We ran harmonic transition-state theory on r²SCAN+rVV10//rev-vdW-DF2 on the splitting of adsorbed CH2CHCH2 into adsorbed CH2CCH2 and one hydrogen adatom on Si-terminated NiSi2(111) with silicon predeposited at an areal density of 2.6 atoms/nm² (lateral cell area: 1.15 nm²) (remark: the same calculation in rev-vdW-DF2 missed its lab check on clean surfaces' barriers; the surface itself rearranges) and found that its log10(k1/s⁻¹), forward step, T = 200 °C is -0.3, its log10(k1/s⁻¹), forward step, T = 300 °C is 2.2, its log10(k1/s⁻¹), forward step, T = 400 °C is 4.0 and its log10 of the backward rate constant in site⁻¹ s⁻¹ at 300 °C and unit coverages is -0.9. When an O atom (of a hydroxyl; neighbours Zn at 2.09 Å (which has 4 O), In at 2.13 Å (5 O), Zn at 2.22 Å (5 O); H at 1.041 Å; 1.04 Å from the defect) at interstitial H (charge -1; as a hydroxyl; nearest metals Zn at 2.4 Å, Ga at 2.5 Å, In at 2.6 Å, Zn at 2.7 Å and Zn at 2.7 Å) in amorphous In-Ga-Zn oxide (In:Ga:Zn = 1:4:1) is calculated with DFT (r2SCAN) (remark: not checked against measurements; a learned potential made the glass; it may ionize in a larger cell; metals trap two of the electrons, and in HSE06 such forms are almost never as stable as charge +1; without the cell's charged background, about 0.2 eV higher per unit of positive charge; with the core hole its sign may differ), the initial-state O 1s binding energy relative to the average for oxygen in the defect-free film is -0.29 eV and the initial-state O 1s core-level shift (CLS) from the same atom's binding energy in the pristine structure is -0.02 eV. When an ordered monolayer of the thiol C12H26S (R-SH → RS* + ½ H2, R = dodecyl) on bare CoSi2(111), ending in a Si-Co-Si trilayer (areal density 5.47 nm⁻², 2-molecule supercell) is calculated with BEEF-vdW on rev-vdW-DF2 geometries (remark: this kind of calculation missed its lab check; such changes were mostly too negative), the WF shift vs. uncoated substrate is -2.32 eV. When the reaction Mo((CH3)3CN)2(N(CH3)2)2* → Mo((CH3)3CN)2(CH3NCH2)(N(CH3)2)* + H* on Mo(110) precovered with 4.6 CN per nm² (1.75 nm² cell) is calculated with harmonic transition-state theory on r²SCAN+rVV10//rev-vdW-DF2 (remark: the same calculation in rev-vdW-DF2 missed its lab check on clean surfaces' barriers; the surface itself rearranges; the layer rearranges into a higher form than its reference, and a lower one may exist), the log10(k1/s⁻¹), forward step, T = 200 °C is 7.9, the log10(k1/s⁻¹), forward step, T = 300 °C is 8.9, the log10(k1/s⁻¹), forward step, T = 400 °C is 9.5 and the log10(sr) at 300 °C, with sr the reactive sticking coefficient without blocking by the layer is 0.0. When a single Cr adatom at an A step (with a square microfacet) of Pd(111) is calculated with RPBE (remark: the slab's magnetism may be an artefact), the total-energy difference, adatom at the base of the step minus adatom on the terrace is -0.838 eV. When the point defect Ti_Ge in Ge4SeS3 in No. 2 (ordered alloy, Wyckoff position 2i, coordinated by 3 S at an average distance of 2.44 Å) is calculated with r²SCAN+rVV10 with HSE06 band edges (remark: this method missed its lab check on levels), the zero-phonon line for electron capture in charge state +1 is 0.95 eV, the Franck–Condon shift for electron capture at charge +1 is 0.17 eV, the average phonon energy for electron capture in charge state +1 is 31 meV, the lower bound on the HR factor for electron capture at charge +1 is 5.4, the classical electron capture barrier ΔEb (initial charge +1) is 0.91 eV and the photoluminescence linewidth at 300 K for recombination of a conduction-band electron with the defect in charge state +1 is 0.23 eV. We ran transition-state theory with Eckart tunneling on ωB97M-V//ωB97X-D3(BJ) on SiHBr3 + BH3 → SiH2Br2 + BH2Br (gas-phase ligand exchange) (remark: not checked against measurements) and found that its log10 k_HPL at 100 °C (k in cm³/molecule/s) is -20.7, its log10 k_HPL at 200 °C (k in cm³/molecule/s) is -19.2, its log10 k_HPL at 300 °C (k in cm³/molecule/s) is -18.1 and its log10 k_HPL at 400 °C (k in cm³/molecule/s) is -17.3. We ran PBEsol ΔSCF on HSE06 geometries on an O atom (bonded to 3 Al at 1.79 to 1.83 Å; 3.2 Å from the defect's centre; 2.9 Å into the amorphous Al2O3 from the interface at the Ga face (0001) of Al0.25Ga0.75N) at a Ga dangling bond (backed by three N) with added F (charge 0; 0.2 Å into the Al0.25Ga0.75N from the interface at the Ga face (0001) of Al0.25Ga0.75N) in a stack of Al2O3 on Al0.25Ga0.75N(0001) (remark: atoms' shifts narrowly missed their lab check; one small model of the interface; the glass has partly ordered) and found that its O 1s core-level shift relative to the same atom in the defect-free structure is -0.28 eV, its initial-state O 1s binding energy shift relative to the same atom in the defect-free structure is -0.43 eV and its final-state contribution to the O 1s core-level shift relative to the same atom without the defect is 0.15 eV.